DFT results

monoclinic Ca2IrO6Ru (space group C2/m, #12) | MS2 (remark: doubtful: it includes the strain energy of another functional's geometry) | CaIrO3–CaRuO3 mixing energy (Cmcm endmembers as reference): -16.21 meV/atom